formula & space group & theory & result \\
\hline
rhombohedral InCr₃Se₆ & R-3 & DFT-r2SCAN & highest magnetic moment on any atom 2.98 μ_B; magnetization 0.47 T; ferromagnetic stabilization energy relative to the lowest competing magnetic order 5 meV per magnetic atom \\
tetragonal LiTaMoO₆ & P-42₁m & DFT-r2SCAN & volume per atom 11 A^3/atom \\
orthorhombic CsGeIBr₂ & Cmcm & r2SCAN+rVV10, averaged at 300 K & average effective mass of holes 0.11 mₑ \\
monoclinic HgF₂·2H₂O & C2/m & DFT-HSE06 & theoretical minimum direct energy gap 4.44 eV \\